First-principles data

[DFT (PBE)] zinc-blende GaN(110) surface, 9.5 Å thick film: electron affinity = 4.12 eV; vs experiment: GaN (P63mc): electron affinity 4.1 eV
[DFT (PBEsol)] Ta5WNb2C6 in Pm, #6: mean nearest-neighbour (NN) distance of tantalum for a coordination number of 3 = 2.167 Å, mean nearest-neighbour (NN) distance of tungsten for a coordination number of 3 = 2.206 Å
[AM05] B1 RbF(001) surface, 17.2 Å thick film: IP = 5.35 eV
[SevenNet-l3i5 (machine-learned potential)] Na2ZnHfO4 in C2/m, #12: E_form = -2.29 eV per atom